First-principles data

[PBEsol] indium gallium oxide (InGaO3) (Cm, no. 8): calculated Eg = 1.2 eV [experiment: InGaO3 (β-Ga2O3 type, C2/m): band gap 3.3 eV (approximate)]
[r²SCAN] lead gallium niobium oxide (Pb2GaNbO6) (P4/mmm, no. 123), in the Pb2InNbO6 lattice: calculated Eg = 1.8 eV
[HSE06@PBE] Bi1 In1 Se1 Te2, 2D sheet: calculated Eg = 1.3 eV
[GFN1-xTB (tight binding)] NbW3S3Se5 (Pm), +3.6% biaxial strain in the (001) plane: calculated Eg = 0.0 eV
[HSEsol] strontium ruthenium iron oxide (Sr2RuFeO6) (P4/mmm, no. 123), +1.5% uniaxial strain parallel to [110]: calculated Eg = 0.0 eV
[HSE06@PBE] PZO (Amm2, no. 38), under biaxial strain of +1.6% in the (001) plane: calculated Eg = 3.7 eV
[HSE06] As1 Cl1 F4 Sn4 (Cm, no. 8): calculated Eg = 1.0 eV
[HSE06] hafnium tin platinum sulfide (HfSnPt2S8) (C2/m, no. 12): calculated Eg = 1.5 eV
[PBE] intermetallic Ti2NbMoAl12 (Pmmm, no. 47): calculated Eg = 0.0 eV
[GLLB-SC] andalusite (Al2SiO5): calculated Eg = 8.9 eV [experiment: band gap 9.2 eV (andalusite, 300 K, normal-incidence specular reflectance)]
[PBE] indium aluminum nitride (In2AlN3) (Cmc2_1, no. 36): calculated Eg = 0.9 eV
[PBE] Li3NbS4 (P-43m): calculated Eg = 2.8 eV
[LDA] intermetallic SrGa2Sn (P4/mmm, no. 123), pressure: 0.5 GPa: calculated Eg = 0.0 eV
[HSE06@PBE] Ge2N2O (Cmc21), +1.6% biaxial strain in the (001) plane: calculated Eg = 4.1 eV
[r²SCAN] VHI (P63/mmc), at 8 GPa: calculated Eg = 0.0 eV
[rSCAN] vanadium tantalum germanide (VTaGe4) (Pmc2_1, no. 26), +1% uniaxial strain parallel to [001]: calculated Eg = 0.0 eV